Compound & System & Method & Remark & Free energy of the Zr–O bond-breaking transition state TS4 relative to the isolated reactants at 25 °C [kJ mol⁻¹] \\
\hline
cleavage of the Zr–O bond by H$_{2}$SO$_{4}$ in water for the Zr(OH)$_{3}$-OZr(OH)$_{3}$ cluster model of ZrO$_{2}$ & reactants plus 3 explicit H2O, preformed etchant complex conc. 1 M, incoming group attaches to the metal first & ωB97M-V/SMD//B3LYP-D4 & this method missed its lab check; includes the metal's uptake of water; the metal may hold too few waters; forms with a further bridge, which can be much lower, were left out & -110.5 \\